Simulation summary

Q: What does ωB97X-D3(BJ) give for gaseous TaF4Cl⁻ (doublet, anion of: chlorotetrafluorotantalum)?
A: The largest F-Ta-F angle is 128 degrees.